Compound, Case, Functional, Remark, "α_iso (static, electronic) [Å3]"
gaseous ScCl3(PMe3), name: trichloro(trimethylphosphine)scandium, ωB97M-V without VV10//ωB97X-D3(BJ), not checked against measurements, 20.6
gaseous MoF5(hmds), name: (bis(trimethylsilyl)amido)pentafluoromolybdenum, ωB97M-V without VV10//ωB97X-D3(BJ), not checked against measurements, 26.5